Computed values

r²SCAN gives an O vacancy near the interface of SiO2 on Si0.5Ge0.5(001) at its own lattice constant (0.0 Å from interface 1 on the amorphous SiO2 side) (remark: one site in one model; one charge is only metastable; the same calculation in HSE06 missed its lab check) a thermodynamic charge transition level ε(0/-1) referenced to the Si0.5Ge0.5 valence band maximum of 3.10 eV, a thermodynamic charge transition level ε(0/-2) referenced to the Si0.5Ge0.5 valence band maximum of 2.01 eV and a thermodynamic charge transition level ε(-1/-2) referenced to the Si0.5Ge0.5 valence band maximum of 0.92 eV. HSE predicts that a Si vacancy near the interface of coherently strained Si0.5Ge0.5 on a Si(001) substrate (3.4 Å from interface 1 on the Si side) (remark: one site in one model; the defect moves or rebonds away from this site; this method missed its lab check) has a thermodynamic charge transition level ε(0/-1) referenced to the Si0.5Ge0.5 valence band maximum of 0.23 eV and a thermodynamic charge transition level ε(-1/-2) referenced to the Si0.5Ge0.5 valence band maximum of 0.34 eV.